Computed values

CoNiCuAl (F-43m, No. 216) / r2SCAN meta-GGA / R(450 nm) 52 % / R(550 nm) 62 % / R(633 nm) 66 % / R(650 nm) 67 %